We ran B3LYP-D4/C-PCM with no outer waters on aqueous [Ba(HO2)(H2O)8]⁺ (capped square antiprismatic, singlet, ligand bound by 1 O, protonated at O; ligand, in any protonation state: peroxide) and found that its bond length from Ba to the ligand's O is 2.819 Å, its shortest bond length from Ba to water is 2.824 Å and its longest bond length from Ba to water is 2.990 Å.